Calculated properties

rev-vdW-DF2 run on α-cristobalite SiO2(101) with 4.9 single silanols per nm², band of the Si-O stretch of OH bonded to Si (mixed with the bend of OH bonded to Si; motion of the slab's own bonds; the lower in wavenumber of 2 such; 2 modes per cell) at the reacting site after the step O-H* + MoOCl4 → O-MoOCl3* + HCl, 1.6 nm² cell (remark: such values missed their lab check in r2SCAN+rVV10; the product may have lower forms; less sure, as it couples to atoms that were held) finished: ω_harm (intensity-weighted mean) = 863 cm-1